•N≡Ga2Al dangling bond with an added F, near the interface of Si3N4 on polar-face Al0.25Ga0.75N, 1.1 Å from the Si3N4/N-face Al0.25Ga0.75N(000-1) interface (interface 2), on the Al0.25Ga0.75N side | HSE06 (remark: one site in one model; a lower structure may be missing; the passivant doesn't stay bonded at the defect; the defect moves or rebonds away from this site; its depth differs with its charge; this method missed its lab check) | Fermi level position above the Al0.25Ga0.75N VBM where the stable charge state changes between -1 and -2: 2.15 eV